DFT results

## CdMnTe2 (space group R3m)
LDA results
remark: not the ground state
C44: 10.90 GPa
maximum local spin moment: 4.372 μ_B
Poisson's ratio (Voigt–Reuss–Hill average): 0.380
longitudinal wave velocity of the polycrystalline aggregate: 3.326 km/s
transverse acoustic velocity v_T in polycrystalline form: 1.465 km/s
Debye temperature from elastic constants: 156.1 K